Simulation summary

Q: What does r²SCAN+D3(BJ) give for Ga<sub>15</sub>Al<sub>9</sub>Se<sub>12</sub>P<sub>2</sub>S<sub>10</sub> [Cm, monoclinic] (far pair)?
A: The interaction energy of the pair (negative for attraction) is -0.240 eV.

Task: estimate the vdW-DF-cx result for Na<sub>10</sub>Pd<sub>5</sub>S<sub>9</sub>O [P1, triclinic] (middle pair) (remark: doubtful: it includes the strain energy of another functional's geometry).
Answer: interaction energy of the pair (negative for attraction) -0.103 eV

Q: What does optPBE-vdW give for Sr<sub>6</sub>Cd<sub>4</sub>GeP<sub>7</sub> [C2/m, monoclinic] (close pair) (remark: doubtful: it includes the strain energy of another functional's geometry)?
A: The interaction energy of the pair (negative for attraction) is -0.026 eV.

Task: estimate the optPBE-vdW result for Sr<sub>2</sub>Cd<sub>11</sub>C<sub>13</sub>N<sub>26</sub> [P-1, triclinic] (far pair) (remark: doubtful: it includes the strain energy of another functional's geometry).
Answer: interaction energy of the pair (negative for attraction) -0.039 eV

Task: estimate the mBEEF result for Zn<sub>4</sub>In<sub>4</sub>PO<sub>9</sub> [R3m, rhombohedral] (middle pair) (remark: doubtful: it includes the strain energy of another functional's geometry).
Answer: interaction energy of the pair (negative for attraction) 2.050 eV

Q: What does DFT-HSE06 give for Hf<sub>10</sub>MoGe<sub>5</sub> [C2/m, monoclinic] (close pair) (remark: doubtful: it includes the strain energy of another functional's geometry)?
A: The interaction energy of the pair (negative for attraction) is -0.675 eV.

Q: What does r²SCAN+SOC give for Ti<sub>4</sub>Nb<sub>4</sub>Mo<sub>7</sub>Pb [Immm, orthorhombic] (close pair) (remark: doubtful: it includes the strain energy of another functional's geometry)?
A: The interaction energy of the pair (negative for attraction) is -0.026 eV.

Task: estimate the DFT (LDA) result for Co<sub>7</sub>Al<sub>11</sub>Ge [P-1, triclinic] (far pair) (remark: doubtful: it includes the strain energy of another functional's geometry).
Answer: interaction energy of the pair (negative for attraction) 0.031 eV

Q: What does r²SCAN+D3(BJ)-ATM give for Ca<sub>3</sub>Ti<sub>5</sub>SbO<sub>12</sub> [P1, triclinic] (far pair) (remark: doubtful: it includes the strain energy of another functional's geometry)?
A: The interaction energy of the pair (negative for attraction) is -0.744 eV.

Q: What does PET-MAD-S 1.6 (machine-learned potential) give for In<sub>6</sub>Al<sub>5</sub>GeP<sub>10</sub>Sb<sub>2</sub> [Cm, monoclinic] (far pair)?
A: The interaction energy of the pair (negative for attraction) is 0.158 eV.

Q: What does MACE-MPA-0 (machine-learned potential) give for In<sub>2</sub>Ga<sub>5</sub>GeP<sub>2</sub>Sb<sub>6</sub> [P1, triclinic] (far pair)?
A: The interaction energy of the pair (negative for attraction) is 0.002 eV.

Q: What does DFT-PBEsol give for Si<sub>15</sub>Cl [Cm, monoclinic] (middle pair) (remark: doubtful)?
A: The interaction energy of the pair (negative for attraction) is -2.189 eV.

Task: estimate the DFT-r2SCAN result for Mg<sub>3</sub>Al<sub>2</sub>Cd<sub>16</sub>Te<sub>21</sub> [Cm, monoclinic] (far pair) (remark: doubtful: the cell, or its vacuum, may be too small for this result).
Answer: interaction energy of the pair (negative for attraction) 0.185 eV

Q: What does MACE-MPA-0 (machine-learned potential) give for La<sub>5</sub>ZrZn<sub>6</sub>Sn<sub>6</sub> [P-31m, trigonal] (middle pair)?
A: The interaction energy of the pair (negative for attraction) is -0.190 eV.

Task: estimate the r²SCAN+SOC result for Sr<sub>9</sub>YAg<sub>4</sub>Zn<sub>2</sub> [P1, triclinic] (close pair) (remark: doubtful: it includes the strain energy of another functional's geometry).
Answer: interaction energy of the pair (negative for attraction) -0.272 eV

Task: estimate the HISS result for La4Pt2Pd6Al7Ni [P-42m] (far pair) (remark: doubtful: it includes the strain energy of another functional's geometry).
Answer: interaction energy of the pair (negative for attraction) -0.206 eV

Task: estimate the SCAN+rVV10 result for LaY<sub>5</sub>Ta<sub>2</sub>O<sub>14</sub> [P1, triclinic] (close pair) (remark: doubtful: it includes the strain energy of another functional's geometry).
Answer: interaction energy of the pair (negative for attraction) 0.658 eV

Task: estimate the r²SCAN+D3(BJ) result for In<sub>3</sub>TiGa<sub>5</sub>Sb<sub>9</sub> [Cc, monoclinic] (far pair) (remark: doubtful: it includes the strain energy of another functional's geometry).
Answer: interaction energy of the pair (negative for attraction) 0.012 eV

Task: estimate the DFT-PBEsol result for YCd<sub>7</sub>Se<sub>8</sub> [Fmm2, orthorhombic] (close pair) (remark: doubtful).
Answer: interaction energy of the pair (negative for attraction) 0.908 eV

Q: What does r²SCAN+SOC give for Ta<sub>7</sub>GeCo<sub>4</sub> [Imma, orthorhombic] (far pair)?
A: The interaction energy of the pair (negative for attraction) is -0.001 eV.

Task: estimate the DFT-HSE06 result for HfMo<sub>11</sub>Ge<sub>4</sub> [C2, monoclinic] (middle pair) (remark: doubtful: it includes the strain energy of another functional's geometry).
Answer: interaction energy of the pair (negative for attraction) 0.201 eV

Q: What does DFT-PBEsol give for AuSi<sub>7</sub>C<sub>8</sub> [Cm, monoclinic] (close pair)?
A: The interaction energy of the pair (negative for attraction) is -1.534 eV.

Task: estimate the MS-PBEl result for Sr<sub>7</sub>CaSb<sub>2</sub>As<sub>2</sub> [Immm, orthorhombic] (close pair) (remark: doubtful: it includes the strain energy of another functional's geometry).
Answer: interaction energy of the pair (negative for attraction) -0.023 eV

Task: estimate the PET-MAD-S 1.6 (machine-learned potential) result for Pd<sub>7</sub>SiAl<sub>8</sub> [Fd-3m, cubic] (far pair).
Answer: interaction energy of the pair (negative for attraction) 0.268 eV

Task: estimate the rev-vdW-DF2 result for WTiMo2Se7S [P1] (middle pair) (remark: doubtful: it includes the strain energy of another functional's geometry).
Answer: interaction energy of the pair (negative for attraction) 0.035 eV

Q: What does DFT-PBEsol give for AlSn<sub>5</sub>Ge<sub>8</sub>Te<sub>14</sub> [P1, triclinic] (close pair) (remark: doubtful)?
A: The interaction energy of the pair (negative for attraction) is -0.209 eV.

Task: estimate the r²SCAN+SOC result for Ca<sub>3</sub>Ta<sub>3</sub>WN<sub>7</sub>Cl [Cm, monoclinic] (middle pair) (remark: doubtful: it includes the strain energy of another functional's geometry).
Answer: interaction energy of the pair (negative for attraction) -3.390 eV

Task: estimate the DFT-PBEsol result for Hf<sub>2</sub>Zr<sub>6</sub>AsP<sub>7</sub> [Fmm2, orthorhombic] (close pair) (remark: doubtful: the reference from which the result counts may be unsound).
Answer: interaction energy of the pair (negative for attraction) -0.022 eV

Q: What does r²SCAN+D3(BJ)-ATM give for Cu<sub>4</sub>Zn<sub>2</sub>Sn<sub>2</sub>TeS<sub>5</sub>Se<sub>2</sub> [P1, triclinic] (middle pair)?
A: The interaction energy of the pair (negative for attraction) is 0.021 eV.

Q: What does HSEsol give for Ti7AgC8 [P4/mmm] (far pair) (remark: doubtful: it includes the strain energy of another functional's geometry)?
A: The interaction energy of the pair (negative for attraction) is -0.337 eV.

Q: What does DFT-HSE06 give for Nb<sub>8</sub>FeS<sub>9</sub> [P1, triclinic] (middle pair) (remark: doubtful: it includes the strain energy of another functional's geometry)?
A: The interaction energy of the pair (negative for attraction) is 0.309 eV.

Q: What does SOGGA give for Cd<sub>3</sub>Zn<sub>6</sub>Se<sub>3</sub>AsTe<sub>5</sub> [Cm, monoclinic] (far pair) (remark: doubtful: it includes the strain energy of another functional's geometry)?
A: The interaction energy of the pair (negative for attraction) is 0.015 eV.